Pb4Se3Sn2Te3 (#12)
functional: r²SCAN
remark: doubtful
hole mass (harmonic mean over directions): 0.115 m_e

C4N7PZn4 (#1)
functional: r²SCAN
hole mass (harmonic mean over directions): 1.772 m_e
energy of mixing from ZnCN2 and ZnCP2 in the I-42d structure: 21.77 meV/atom

GaI4Y (#12)
functional: rVV10
hole mass (harmonic mean over directions): 0.500 m_e
shear modulus (Hill average): 8.15 GPa
Young's modulus (Hill average): 20.75 GPa
Poisson's ratio (Hill average): 0.273

Bi2Sb4SeTe8 (#8)
functional: r2SCAN+D3(BJ)
hole mass (harmonic mean over directions): 0.166 m_e

KNaPdSe2 (Cmc21)
functional: BEEF-vdW
hole mass (harmonic mean over directions): 1.741 m_e

Al2Ga2InSb5 (#44)
functional: r2SCAN+D4
hole mass (harmonic mean over directions): 0.120 m_e
median energy of the optical transitions: 3.538 eV

ZrTeS4 (P2/m), sheet, 2 layers
functional: r2SCAN+rVV10
remark: doubtful
hole mass (harmonic mean over directions): 0.179 m_e

Ba4SSe3 (#166)
functional: GGA-PBEsol
hole mass (harmonic mean over directions): 0.490 m_e
shear modulus (Hill average): 23.50 GPa
Young's modulus (Hill average): 59.36 GPa
elastic constant C11: 71.22 GPa
elastic constant C12: 22.99 GPa

B4P2AsSb (R3m)
functional: r²SCAN
hole mass (harmonic mean over directions): 0.285 m_e

KLi2RbTe2 (#99)
functional: r²SCAN
remark: doubtful
hole mass (harmonic mean over directions): 0.866 m_e

Pb4SSe2Te (#12)
functional: r²SCAN
remark: doubtful
hole mass (harmonic mean over directions): 0.149 m_e

GeO8Si2Sn (#1)
functional: r²SCAN
remark: doubtful
hole mass (harmonic mean over directions): 2.916 m_e